An unsupported (11-20) film with a thickness of 1.13 nm, made of MoP (P-6m2, No. 187) (7 layers of atoms, upper face decorated with ordered nitrogen adatoms (5.6 nm⁻²), J ∥ [0001], T = 300 K) was studied in RPBE on rescaled r²SCAN geometries (remark: not checked against measurements; functionals differ widely on its moments), where its ballistic conductance per width equals 6.62 G₀/nm, its ballistic conductance per cross-sectional area equals 0.450 ×10¹⁵ S/m², its ratio to the bulk's ballistic conductance per area equals 0.611 and its ratio to the bulk's conductivity (at the same constant relaxation time) equals 0.229.
Within PBEsol on r²SCAN geometries, Nb impurity in HfB2 (P6/mmm, No. 191) (Δμ_i ≤ 0 and vacancy E_f ≥ 0 as the only bounds on the rich limits, no limits from other compounds) (remark: the same calculation in r2SCAN missed its lab check; may not be converged with the cell's size; this route is in doubt) is found to have an equilibrium activation energy of diffusion by Hf vacancies, from its most stable site (Hf-rich) of 12.02 eV and an equilibrium activation energy of diffusion by Hf vacancies, from its most stable site (B-rich) of 8.78 eV.
Within r²SCAN on r²SCAN+rVV10 geometries, a surface Al atom (bonded to 9 Al, and to Cl of the adsorbate; 0.2 Å above the adsorbate-free surface's top heavy atom) beside reacted SiHCl3 (split into Cl2HSi (on Al) and Cl (on Al)) on bare (111)-oriented aluminum surface (θ = 0.91 nm⁻²) (remark: other products may be lower) is found to have a Bader charge of Al (ground state) of 0.34 e and a Bader charge of Al (with the core hole, counting its charge) of -0.95 e.
Ti on Hf's site next to interstitial H in HfO2 (Pca21) (charge -2, C1 symmetry, local vibrational mode: the 2nd highest of 3) was studied in r2SCAN meta-GGA, where its isotope shift of the harmonic wavenumber (D in place of the defect's H) equals -395.3 cm-1 and its harmonic H/D wavenumber ratio (D in place of the defect's H) equals 1.393.
Within RPBE-D3//r²SCAN+rVV10, RuO4 adsorbed on Ge(100)-(2×1), with one OH and one H on each dimer, and every OH on the same side of the row (coverage 0.78 per nm², intact) (remark: not checked against measurements; the gap nearly closes, so it's sensitive to the cell and method; at best metastable, as a reacted form is lower in r2SCAN+rVV10) is found to have an adsorption energy (negative if bound) of -0.74 eV.
Within r²SCAN+rVV10, Bi_2 on clean β-Mo2N(001) (lowest total energy among the structures sampled, no cluster-surface reaction) (remark: this method missed its lab check; a much lower form may have been missed; the slab's magnetism may be an artefact) is found to have a binding energy per atom against isolated adatoms (positive if bound) of -0.70 eV, an energy to detach one atom as an isolated adatom of -1.39 eV and a binding energy per atom against free atoms (positive if bound) of 3.49 eV.
Within ωB97M-V//ωB97X-D3(BJ) (ωB97X-V for some structures), the post-reactive complex for WOF4 + Al(CH3)2Cl → WOClF3 + Al(CH3)2F (ligand exchange, gas phase) (singlet state) (remark: not checked against measurements) is found to have an enthalpy at 298 K relative to the separated reactants of -119.7 kJ/mol.
Within r²SCAN+rVV10, the reaction AsH2C(CH3)3(g) → AsHC(CH3)3* + H* (dissociative adsorption; AsHC(CH3)3 goes to the Ga atom and H to the As atom) at two top atoms that face each other across a trough (bare Ga and bare As) on clean GaAs(110) surface (periodic surface cell, 1.35 nm²) is found to have a zero-point correction to the activation barrier (from the adsorbed state) of -0.09 eV, a zero-point correction to the transition-state energy (relative to the separated reactants) of -0.07 eV, a zero-point correction to the adsorption energy before reaction of 0.02 eV and a zero-point correction to the reaction energy (from the separated reactants to the product) of -0.01 eV.
Within PBE0-D3(BJ)/SMD//B3LYP-D4, the aqueous cleavage of the Si-O bond of Si(SiH3)3-OH (a cluster model of silicon) by acid hydrolysis with H3O⁺ (3 additional explicit water molecules, 1 M etchant, associative mechanism) (remark: this method missed its lab check; the change with temperature is unreliable; rough, as its top isn't a saddle; probably too high, as the hydronium must stay beside the bond) is found to have a log10 of the Eyring rate per bond in s⁻¹ (80 °C, 1 mol/L of etchant) of -0.6 and a log10 of the Eyring rate per bond in s⁻¹ (160 °C, 1 mol/L of etchant) of 0.1.
Within r²SCAN ΔSCF, carbon incorporated on the nitrogen sublattice adjacent to yttrium incorporated on the aluminum sublattice in AlN (charge +3, atom: Y with 4 N at 2.15 to 2.95 Å and 1 C at 2.42 Å, part of the defect) (remark: such values missed their lab check, which had only other elements) is found to have a final-state (screening) part of the Y 3d shift (relative to Y on Al's site at charge 0) of -0.16 eV.
layered hexagonal (held flat) GaN with Ca on 4.17% of the cation sites and Sn on 4.17% of the cation sites (stress-free, one quasi-random Ga44Ca2Sn2N48 cell) was studied in r²SCAN+rVV10, where its volume per cation site equals 22.80 Å³ and its c/a ratio equals 1.404.
the reaction Ru(cymene)(chd)* → Ru(cyclo[CH2CHCHCHCHCH])(cymene)* + H* on Ru(10-15) precovered with 5.9 CO per nm² (1.69 nm² cell, chd: 1,3-cyclohexadiene, cymene: p-cymene) was studied in harmonic transition-state theory on RPBE//rev-vdW-DF2 (remark: the barrier may be too high, as the path starts above the reactants' lowest state; any barrier to entering the layer is left out; may be too fast, as any rise to the separated fragments isn't counted), where its log10 of the reaction probability per collision from the gas (300 °C, if the layer doesn't block it) equals -22.8.
A C atom (in C4H10N; bonded to 3 H and C; one of 2 alike) of reacted SiH2(NEt2)2 (split into C4H12NSi (on Si) and C4H10N (on Si)) on Si(100)-p(2×2) (clean, buckled dimers) (θ = 0.42 nm⁻²) was studied in PBEsol ΔSCF on r²SCAN+rVV10 geometries (remark: its lab check passed, but had no case like this; other products may be lower), where its core-level C 1s binding energy (from the vacuum level of the adsorbate-free surface, calibrated to one measured line) equals 289.47 eV.
Within rev-vdW-DF2, subsurface interstitial O under the Rh(100) surface (1.7 O atoms/nm², most stable site up to 2.15 Å deep) is found to have a largest displacement of a host atom of 0.61 Å and a strain energy of the host lattice of 1.68 eV.
An interstitial nitrogen atom in ordered Hf0.5Zr0.5O2 (Pc, No. 7) (μ_tot(q = -1) = 0 μB, μ_tot(q = -2) = 1 μB) was studied in DD-r²SCAN (remark: one charge is never the lowest (negative U); from an extrapolated curve; such values missed their lab check), where its relaxation energy (charge -2, from the geometry of charge -1) equals 3.14 eV and its Huang Rhys factor (charge -2, from the geometry of charge -1) equals 67.
P on N's site next to interstitial F in wurtzite GaN (P63mc) (net spin 0 μB at charge +3 and 1 μB at charge +2, in a metastable form at charge +3) was studied in DD-r²SCAN (remark: it has rearranged away from the named sites; one charge is never the lowest (negative U)), where its mass-weighted displacement ΔQ between the charge states (+3/+2) equals 2.82 amu^½ Å and its largest displacement of an atom between the charge states (+3/+2) equals 0.20 Å.
Within r2SCAN meta-GGA, an O atom (bonded to 3 Ga; 2.73 Å from the defect) at an O vacancy (charge +2; the missing O was bonded to 1 In and 3 Ga; nearest metals Ga at 2.1 Å, Ga at 2.2 Å, Ga at 2.3 Å, In at 2.5 Å and Ga at 3.1 Å) in amorphous In-Ga-Zn-O (In:Ga:Zn = 1:4:1) (remark: such values missed their lab check; a learned potential made the glass; includes a lasting rearrangement of the glass) is found to have a quadrupole coupling C_Q of ¹⁷O of 6.73 MHz and a field-gradient asymmetry η of 0.14.
An O atom (bonded to 3 In and 1 Ga; 2.90 Å from the defect) at an O vacancy holding one H (charge +1; as H on metal; the missing O was bonded to 2 In and 2 Ga; nearest metals Ga at 1.9 Å, In at 2.3 Å, Ga at 2.4 Å, In at 2.5 Å and Ga at 3.4 Å) in amorphous In-Ga-O with In:Ga = 3:1 was studied in r2SCAN meta-GGA (remark: not checked against measurements; a learned potential made the glass; the structure isn't a minimum in HSE06; includes a lasting rearrangement of the glass; without the cell's charged background, about 0.2 eV higher per unit of positive charge; with the core hole its sign may differ), where its initial-state O 1s binding-energy shift (relative to its element's mean in the defect-free film) equals 0.65 eV and its initial-state O 1s binding-energy shift (relative to the same atom without the defect) equals 0.29 eV.
Within r2SCAN meta-GGA, carbon incorporated on the nitrogen sublattice adjacent to a nitrogen vacancy in β-Si3N4 (3-fold Si-coordinated N site (mean distance 1.74 Å) and 3-fold Si-coordinated N site (mean distance 1.74 Å), total magnetic moment 1 μB for q = -1 and 0 μB for q = -2, metastable configuration for q = -1) (remark: the pair isn't bound at some charges; such values missed their lab check) is found to have a relaxation energy (charge -1, from the geometry of charge -2) of 0.90 eV, a Huang Rhys factor (charge -1, from the geometry of charge -2) of 17, an effective phonon energy (charge -1, along the -1/-2 configuration coordinate) of 45 meV, a relaxation energy (charge -2, from the geometry of charge -1) of 0.95 eV, a Huang Rhys factor (charge -2, from the geometry of charge -1) of 16 and an effective phonon energy (charge -2, along the -1/-2 configuration coordinate) of 51 meV.
A C atom (in C2H4Ga; bonded to 2 H, C and Ga; one of 2 alike) of the adsorbed product of the step O-GaEt2* → O-Ga(CH2CH2)* + C2H6 (earlier: GaEt3 binds at O-H and loses Et as C2H6) on α-cristobalite SiO2(101) surface with 4.9 single silanol groups per nm² (θ = 0.61 nm⁻²) was studied in r²SCAN ΔSCF on r²SCAN+rVV10 geometries (remark: not checked against measurements; the product may have lower forms), where its core-level C 1s binding-energy shift (relative to C bonded to 2 H, C and Ga in gaseous GaEt3) equals -0.54 eV, its initial-state part of the C 1s shift (relative to C bonded to 2 H, C and Ga in gaseous GaEt3) equals 0.32 eV and its final-state (screening) part of the C 1s shift (relative to C bonded to 2 H, C and Ga in gaseous GaEt3) equals -0.86 eV.
gaseous GeBrI2 (name: bromodiiodogermyl radical) was studied in binary-encounter-Bethe (BEB) theory on G0W0 levels//ωB97X-D3(BJ) (remark: this method missed its lab check), where its peak total electron-impact ionization cross section equals 19.1 Å².
Within r²SCAN+rVV10//rev-vdW-DF2, CH3CCH2* → CH2CCH2* + H* on the Al-terminated NiAl(100) surface (remark: the same calculation in rev-vdW-DF2 missed its lab check) is found to have an activation barrier from the adsorbed reactant of 1.00 eV.
The reaction Ga-O + H2O → Ga-OH + H-O of one molecule with one Ga-O bond in amorphous phase of InGaZnO4 (site: 1.87 Å Ga–O bond (typical), attacked Ga CN 5 (O), leaving O with 1 Ga, 2 Zn and 1 In neighbours at 103°, 106° and 131° to the bond) was studied in rev-vdW-DF2 on r²SCAN+rVV10 geometries (remark: the same calculation in r2SCAN+rVV10 missed its lab check on reaction energies; a learned potential made the glass; other bonds change too; the search is unsure in glasses with a metal; the attacked bond doesn't fully break), where its reaction energy (from the free gas and the empty glass, negative if favourable) equals 0.41 eV.
Within r²SCAN+rVV10, a 6-layer stack of BN in Ab Bc Ca Ab Ca Ab stacking (bottom-up stacking notation, uppercase anions) is found to have a lattice constant (fixed at the lone layer's) of 2.498 Å, an electrostatic potential step (vacuum above minus below) of 364.8 mV and an out-of-plane 2D polarization (positive upward) of 3.23 pC/m.